Calculated properties

According to DFT (r2SCAN), Tl2Sb2O9As2 (P21/c, no. 14) has a formation energy of -1.29 eV per atom.
At the r2SCAN+rVV10 level, W3O13P2 (Pnma, no. 62) shows a net spin moment of 0.04 μB/atom.
At the r2SCAN+rVV10 level, MoO2Cl2 (Fmm2) shows a B_0 of 25 GPa.
According to Boltzmann equation in r2SCAN+U, VSiO3 (R-3) (temperature: 300) (remark: without scattering by spins) has an average κ_lat (r2SCAN+U, 300 K) of 32.5 W/m-K, a lowest directional κ_L at 300 K (r2SCAN+U, phonon BTE) of 31.38 W/m-K and a ratio of maximum to minimum directional lattice thermal conductivity at 300 K from the Boltzmann transport equation with r2SCAN+U of 1.05.
At the DFT (r2SCAN) level, rosiaite-type SrSb2O6 shows a formation energy of -2.08 eV per atom.
According to r2SCAN+rVV10, LiSiB6 (Cmce, no. 64) has a V/N of 8.8 Å3/atom.
At the DFT (r2SCAN) level, WTaCuSe4 (Pmn21, no. 31) shows a formation energy of -0.61 eV per atom.
According to DFT (r2SCAN), HfLa2O2N2 (Pbam, no. 55) has a shear modulus of elasticity of 57 GPa and an E-modulus of 153 GPa.